When a surface Ru atom (bonded to 6 Al and 4 Ru, and to O of the adsorbate; level with the adsorbate-free surface's top heavy atom; one of 4 alike) beside reacted H2O2 (split into 2 × OH (on Al and Ru)) on bare RuAl(110) surface (adsorbate coverage of 1.00 per nm²) is calculated with r2SCAN+rVV10 (remark: other products may be lower), the shortest bond length Ru-Al is 2.49 Å, the longest bond length Ru-Al is 2.84 Å, the shortest bond length Ru-Ru is 2.87 Å, the longest bond length Ru-Ru is 3.08 Å and the bond length Ru-O (to the adsorbate) is 2.22 Å.